Simulation summary

hydroxylated α-cristobalite SiO2(101) (4.9 single silanols/nm²), reaction C3H9OSi* + H* → C3H10OSi at a full inhibitor layer of (dimethylamino)trimethylsilane (bound by SiMe3(NMe2) + H* → SiC3H9* + C2H7N; 2.5 per nm²), in-plane cell area 1.63 nm²
functional: HSE06-D3(BJ)//r2SCAN+rVV10
remark: r2SCAN+rVV10 missed its lab check on layers' densities and losses
reaction energy including product desorption: 5.39 eV

2×1-reconstructed Ge(100) with both atoms of each dimer terminated by one H apiece, reaction PH3 → PH2* + H*, in-plane cell area 1.28 nm²
functional: ωB97M-V//r2SCAN+rVV10
remark: not checked against measurements
ΔEr for forming the adsorbed products from the non-interacting reactants: -0.22 eV

AlN(0001) with three NH2 and one NH3 per four surface Al atoms, reaction NH2* + EtOH → OEt* + NH3 (EtOH = ethanol), in-plane cell area 1.00 nm²
functional: r2SCAN+rVV10
remark: not checked against measurements; the polar slab has an unscreened field
energy of the separated products relative to the separated reactants: -0.62 eV

elementary step AlH2Br* → AlH2* + Br* on the Al-terminated (110) surface of γ-TiAl
functional: rev-vdW-DF2
remark: this method puts whole depositions too far uphill; a bond is so stretched that an adsorbate may be little more than its pieces
surface reaction energy ΔE, each adsorbate in its own cell: 0.42 eV

dissociation of adsorbed TiCl4 into TiCl3* and Cl* on Si-terminated C54 TiSi2(111)
functional: rev-vdW-DF2
remark: this method puts whole depositions too far uphill
surface reaction energy ΔE, each adsorbate in its own cell: -0.07 eV

the reaction CH3CCHCCH2* → CH3CCHCCH* + H* on Al/Ir-terminated IrAl(110)
functional: r2SCAN+rVV10//rev-vdW-DF2
remark: not checked against measurements
surface reaction energy ΔE, each adsorbate in its own cell: -0.51 eV

reaction Ru(Cp)* → Ru* + (Cp)* on Ru(10-11)
functional: RPBE//rev-vdW-DF2
remark: this method puts whole depositions too far uphill
surface reaction energy ΔE, each adsorbate in its own cell: 0.50 eV

reaction CoCl* → Co* + Cl* on Si-terminated CoSi2(111) precovered with 2.7 Co per nm², slab cell with a surface area of 1.12 nm²
functional: r2SCAN+rVV10//rev-vdW-DF2
remark: this method puts whole depositions too far uphill; may include the slab's own magnetism; the program warned about an electronic state
surface reaction energy ΔE, each adsorbate in its own cell: 0.20 eV

the reaction Ni(dmap)2* → Ni(dmap)* + dmap* on Si-terminated NiSi2(111), dmap: 1-dimethylamino-2-propoxide
functional: RPBE//rev-vdW-DF2
remark: this method puts whole depositions too far uphill
surface reaction energy ΔE, each adsorbate in its own cell: -3.08 eV

amorphous Hf2Si2O5N2, reaction Hf-N + NH3 → Hf-NH2 + H-N of one molecule with one Hf-N bond, at one 2.33 Å bond picked as typical, with the attacked Hf bonded to 6 O and 1 N, and the leaving N to 1 Si and 3 Hf at angles of 90°, 101° and 114° to the bond
functional: r2SCAN+rVV10
remark: this method missed its lab check on reaction energies; a learned potential made the glass; other bonds change too; the search is unsure in glasses with a metal; includes a lasting rearrangement of the glass
product-state energy with the free molecule plus empty glass as the zero of energy (negative = more stable): 0.21 eV

decomposition of surface-bound W(CH3NCH2) to W* and CH3NCH2* on Si-terminated tetragonal WSi2 (112)
functional: optB88-vdW//rev-vdW-DF2
remark: this method puts whole depositions too far uphill; the surface itself rearranges
surface reaction energy ΔE, each adsorbate in its own cell: 0.93 eV

SiHF2(ads) → SiF2(ads) + H(ads) on Si-terminated RhSi(011) (MnP type, axes b < a < c)
functional: r2SCAN+rVV10//rev-vdW-DF2
remark: not checked against measurements
surface reaction energy ΔE, each adsorbate in its own cell: -0.23 eV

clean W(110) surface, reaction [C2H5O]* + Hf(MeCp)2Me(OMe) → Me* + [C2H5O]Hf(MeCp)2(OMe) (Hf(MeCp)2Me(OMe) = methoxo(methyl)bis(methylcyclopentadienyl)hafnium) at a full inhibitor layer of ethanol (bound by EtOH → C2H5O* + ½ H2; 6.7 per nm²), in-plane cell area 1.48 nm²
functional: rev-vdW-DF2//r2SCAN+rVV10
remark: not checked against measurements; the separated products may be too high
energy of the separated products relative to the separated reactants: 0.07 eV

fluorinated α-Al2O3(0001), θ(F) = 15.3 nm⁻², ligand transfer F* + BCl3 → Cl* + BFCl2, which hands Cl to a top Al atom (originally bonded to 3 O and 3 F), 1.37 nm² slab cell
functional: RPBE//r2SCAN+rVV10
remark: not checked against measurements; a surface atom is also pulled from its site
reaction energy from the separated reactants to the adsorbed products, before desorption: 1.69 eV

Si(001)-(2×1) with its surface layer replaced by Ge, otherwise H-covered, reaction SiH2* → Si* + H2(g) (elimination from an adsorbed fragment; the group's H leaves with one of its own H atoms) bridging neighbouring atoms of two dimers in one row (Ge and Ge), in-plane supercell area 2.36 nm²
functional: ωB97M-V//r2SCAN+rVV10 with a CCSD(T) cluster correction
remark: not checked against measurements
energy of reaction to the separated products: 1.32 eV
surface reaction energy excluding product desorption: 1.30 eV
desorption energy of the volatile product: 0.02 eV

reaction Hf(N(CH3)2)(NH2)* → Hf(N(CH3)2)(NH)* + H* on Hf/N-terminated HfN(100)
functional: RPBE//rev-vdW-DF2
remark: this method puts whole depositions too far uphill; the program warned about an electronic state
surface reaction energy ΔE, each adsorbate in its own cell: -0.38 eV

non-crystalline SiCN hydrogenated to 39 at.% H (cell formula Si36N22C28H54), reaction Si-C + HF → Si-F + H-C of one molecule with one Si-C bond, at a representative 1.91 Å Si–C bond, with the attacked Si coordinated by 1 N and 3 C, and the leaving C by 4 Si at 99°, 102° and 108° to that bond
functional: PBE0-D3(BJ) on r2SCAN+rVV10 geometries
remark: the same calculation in r2SCAN+rVV10 missed its lab check on reaction energies; the glass is a bond-switching model
product-state energy with the free molecule plus empty glass as the zero of energy (negative = more stable): -0.44 eV

BH3* + Cl* → BH2* + HCl* on Rh(111) (4.0 Cl/nm² precoverage), slab cell with a surface area of 1.01 nm²
functional: optB88-vdW//rev-vdW-DF2
remark: not checked against measurements; an adsorbed state may be short-lived
surface reaction energy ΔE, each adsorbate in its own cell: 0.94 eV

reaction Mo(CH3C(CH2)(CH3)N)* → Mo* + CH3C(CH2)(CH3)N* on Mo/N-terminated β-Mo2N(001)
functional: RPBE//rev-vdW-DF2
remark: this method puts whole depositions too far uphill
surface reaction energy ΔE, each adsorbate in its own cell: 0.43 eV

the reaction MoO2(C2H5)I* → MoO2(C2H4)I* + H* on Mo(110)
functional: optB88-vdW//rev-vdW-DF2
remark: this method puts whole depositions too far uphill
surface reaction energy ΔE, each adsorbate in its own cell: -0.52 eV

the reaction CO2* → CO* + O* on Ir(111) precovered with 9.7 O per nm², 1.03 nm² cell
functional: optB88-vdW//rev-vdW-DF2
remark: not checked against measurements; the layer rearranges into a higher form than its reference, and a lower one may exist; the search may have missed a lower arrangement of the layer
surface reaction energy ΔE, each adsorbate in its own cell: 1.17 eV

reaction H2O* + Cl* → HCl* + OH* on the Cu(111) surface
functional: rev-vdW-DF2
remark: not checked against measurements
surface reaction energy ΔE, each adsorbate in its own cell: 1.13 eV

bilayer-stepped 4H-SiC(0001), otherwise H-saturated, reaction CH3* + H* → CH4(g) (recombinative desorption) at two neighbouring atoms of a step's edge (C-CH3 and C-H), in-plane supercell area 2.62 nm²
functional: ωB97M-V//r2SCAN+rVV10
remark: not checked against measurements
energy of reaction to the separated products: 3.46 eV

hydrogenated amorphous silicon carbide (SiC:H) with 42% H (modelled as Si40C44H60), reaction Si-Si + HCl → Si-Cl + H-Si of one molecule with one Si-Si bond, at one 2.4 Å bond picked as typical, with the attacked Si bonded to 1 H, 1 C and 2 Si, and the leaving Si to 3 C and 1 Si at angles of 89°, 111° and 119° to the bond
functional: r2SCAN+rVV10
remark: this method missed its lab check on reaction energies; the glass is a bond-switching model
product-state energy with the free molecule plus empty glass as the zero of energy (negative = more stable): 0.56 eV